aqueous reaction CH3C(O)OOH + H14OSi9 (SMILES O[Si]12[SiH2][SiH]3[SiH2][SiH]([SiH2][SiH]1[SiH2]3)[SiH2]2) → CH3COOH + H14O2Si9 (SMILES O[Si]12O[SiH2][SiH]3[SiH2][SiH]([SiH2][SiH]1[SiH2]3)[SiH2]2), undissociated molecules at 1 mol/L in pure water, no explicit solvent by ωB97M-V/C-PCM//B3LYP-D4 (remark: checked against only a few measurements) → reaction Gibbs energy Δ_rG at 25 °C -511.6 kJ/mol
aqueous reaction with reactants H2O2 and Si2H6 and products SiH3(OOH) and SiH4, undissociated molecules at 1 mol/L in pure water, no explicit solvent by ωB97M-V/SMD//B3LYP-D4 (remark: checked against only a few measurements) → reaction Gibbs energy Δ_rG at 25 °C -65.2 kJ/mol, electronic energy of reaction -62.6 kJ/mol
transformation of Ti(OH)3(OTi(OH)3) into Ti(OH)3(OP(O)(OH)2) by aqueous H3PO4 with release of Ti(OH)4, undissociated molecules at 1 mol/L in pure water, no explicit solvent by r2SCAN-D4/SMD//B3LYP-D4 (remark: checked against only a few measurements) → reaction Gibbs energy Δ_rG at 25 °C 2.4 kJ/mol
aqueous reaction H3PO4 + Ti(OH)3(OSi(OH)3) → Si(OH)3(OP(O)(OH)2) + Ti(OH)4, undissociated molecules at 1 mol/L in pure water, no explicit solvent by LC-ωPBE-D3(BJ)/SMD//B3LYP-D4 (remark: checked against only a few measurements) → reaction Gibbs energy Δ_rG at 25 °C 10.4 kJ/mol
aqueous reaction H2O2 + [Si(OH)3(OGa(OH)3)]⁻ → [Ga(OH)3(OOH)]⁻ + Si(OH)4, undissociated molecules at 1 mol/L in pure water, no explicit solvent by DLPNO-CCSD(T)/CBS//B3LYP-D4 plus ωB97M-V/SMD solvation (remark: checked against only a few measurements) → reaction Gibbs energy Δ_rG at 25 °C 20.1 kJ/mol
HCl + Zn(OH)(OZn(OH)(H2O)2)(H2O)2 → ZnCl(OH)(H2O)2 + Zn(OH)2(H2O)2 in aqueous solution, undissociated molecules at 1 mol/L in pure water, no explicit solvent by PBE0-D3(BJ)/SMD//B3LYP-D4 (remark: checked against only a few measurements) → reaction Gibbs energy Δ_rG at 25 °C -49.2 kJ/mol
aqueous reaction with reactants SiF(CH3)2(OSiH3) and HF and products SiF2(CH3)2 and SiH3(OH), undissociated molecules at 1 mol/L in pure water, no explicit solvent by ωB97M-V/SMD//B3LYP-D4 (remark: checked against only a few measurements; the continuum hydrates HF too weakly) → reaction Gibbs energy Δ_rG at 25 °C -32.0 kJ/mol, electronic energy of reaction -26.8 kJ/mol
H2O2 + Ti(NH2)3(NHTi(NH2)3) → Ti(NH2)4 + Ti(NH2)3(OOH) (in water), undissociated molecules at 1 mol/L in pure water, no explicit solvent by DLPNO-CCSD(T)/CBS//B3LYP-D4 plus ωB97M-V/SMD solvation (remark: checked against only a few measurements) → reaction Gibbs energy Δ_rG at 25 °C -17.1 kJ/mol
aqueous reaction with reactants H3PO4 and SiH2(GeH3)2 and products P(O)(OH)2(OSiH2GeH3) and GeH4, undissociated molecules at 1 mol/L in pure water, no explicit solvent by LC-ωPBE-D3(BJ)/SMD//B3LYP-D4 (remark: checked against only a few measurements) → reaction Gibbs energy Δ_rG at 25 °C -50.1 kJ/mol
aqueous reaction with reactants H2O and SiBr(SiH3)3 and products HBr and Si(OH)(SiH3)3, undissociated molecules at 1 mol/L in pure water, no explicit solvent by r2SCAN-D4/SMD//B3LYP-D4 (remark: checked against only a few measurements) → reaction Gibbs energy Δ_rG at 25 °C 24.9 kJ/mol
aqueous reaction with reactants SiH3F and H2O2 and products H2O and SiH2F(OH), undissociated molecules at 1 mol/L in pure water, no explicit solvent by LC-ωPBE-D3(BJ)/SMD//B3LYP-D4 (remark: checked against only a few measurements) → reaction Gibbs energy Δ_rG at 25 °C -443.3 kJ/mol
transformation of H3PO4 + InCl2(PH2)(H2O) into P(O)(OH)2(OInCl2(H2O)) + PH3 with H2O as the solvent, undissociated molecules at 1 mol/L in pure water, no explicit solvent by ωB97M-V/C-PCM//B3LYP-D4 (remark: checked against only a few measurements) → reaction Gibbs energy Δ_rG at 25 °C -6.9 kJ/mol
aqueous reaction with reactants H2O and SiF2(OH)(CH2SiH3) and products SiH3(CH3) and SiF2(OH)2, undissociated molecules at 1 mol/L in pure water, no explicit solvent by LC-ωPBE-D3(BJ)/SMD//B3LYP-D4 (remark: checked against only a few measurements) → reaction Gibbs energy Δ_rG at 25 °C -82.4 kJ/mol
the aqueous reaction H2O2 + GeH(GeH3)2(SiH3) → H2O + GeH(GeH3)(SiH3)(OGeH3), undissociated molecules at 1 mol/L in pure water, no explicit solvent by ωB97M-V/SMD//B3LYP-D4 (remark: checked against only a few measurements) → reaction Gibbs energy Δ_rG at 25 °C -332.7 kJ/mol, electronic energy of reaction -345.7 kJ/mol
aqueous reaction with reactants HF and GeH(GeH3)(SiH3)2 and products GeHF(SiH3)2 and GeH4, undissociated molecules at 1 mol/L in pure water, no explicit solvent by ωB97M-V/SMD//B3LYP-D4 (remark: checked against only a few measurements; the continuum hydrates HF too weakly) → reaction Gibbs energy Δ_rG at 25 °C -11.8 kJ/mol, electronic energy of reaction 0.2 kJ/mol
the aqueous reaction HF + Si2H6 → SiH2F(SiH3) + H2, undissociated molecules at 1 mol/L in pure water, no explicit solvent by r2SCAN-D4/SMD//B3LYP-D4 (remark: checked against only a few measurements; the continuum hydrates HF too weakly) → reaction Gibbs energy Δ_rG at 25 °C -85.2 kJ/mol